Simulation summary

Formula	Space group	Case	Method	Result
scandium indium oxide ScInO3	R32, No. 155	In-site Ge, 1/8 substitution	PBE	cell length a 5.435 angstrom; unit-cell parameter c 14.64 angstrom; ⟨d⟩ from the doped site to its 6 NNs 2.182 angstrom; ΔV/V (per-atom volumes) -0.528 %
ordered W0.5Mo0.5S2	Pmma, No. 51	2D form, 3-layer slab	PBE0@PBE	E_vac − E_CBM 3.57 eV